Simulation summary

At the r2SCAN+rVV10 level, a surface In atom (bonded to 4 O, and to O of the adsorbate; 1.1 Å below the adsorbate-free surface's top heavy atom) beside reacted acetic acid (split into C2H3O2 (on In and Zn) and H (on O)) on bare amorphous InGaZnO4 (coverage 0.86 per nm²) (remark: one small patch, and a learned potential made the glass; other products may be lower) shows a shortest bond length In-O of 1.98 Å, a longest bond length In-O of 2.43 Å and a bond length In-O (to the adsorbate) of 2.21 Å.